HfZrO4 in Pc, C on O's site next to W on Hf's site, polar orthorhombic phase, Hf and Zr in alternate (001) planes, charge 0, at a 3-fold site of O, C1 symmetry
functional: RPBE at r2SCAN's lattice
d(C–W) at the defect: 1.794 angstrom